Computed values

Compound, Space group, Functional, Result
orthorhombic Pd2SbSr, No. 33, r²SCAN, magnitude of e²qQ/h at the Sb site 186 MHz; Sb NQR frequency ν_NQR (highest line) 53.9 MHz
tetragonal BaNiRhSb2, No. 119, r²SCAN, magnitude of e²qQ/h at the Ni site 1.53 MHz; Ni NQR frequency ν_NQR (highest line) 0.763 MHz; EFG tensor eigenvalue Vzz for Rh 2.33 ×10²¹ V/m²; Rh quadrupolar asymmetry parameter ηQ 0.00; EFG tensor eigenvalue Vzz for Sb 16.0 ×10²¹ V/m²; Sb quadrupolar asymmetry parameter ηQ 0.14
monoclinic C10H9BrClNO2, No. 4, r2SCAN+rVV10, magnitude of e²qQ/h at the Br site 553 MHz; Br NQR frequency ν_NQR (highest line) 278 MHz; EFG tensor eigenvalue Vzz for Cl 34.6 ×10²¹ V/m²; Cl quadrupolar asymmetry parameter ηQ 0.01; magnitude of e²qQ/h at the Cl site 68.3 MHz; Cl NQR frequency ν_NQR (highest line) 34.2 MHz
Cs2PdI2Br4, I4/mmm, r2SCAN+rVV10, magnitude of e²qQ/h at the I site 1990 MHz; I NQR frequency ν_NQR (highest line) 597 MHz; EFG tensor eigenvalue Vzz for Br 41.1 ×10²¹ V/m²; Br quadrupolar asymmetry parameter ηQ 0.02; magnitude of e²qQ/h at the Br site 307 MHz; Br NQR frequency ν_NQR (highest line) 154 MHz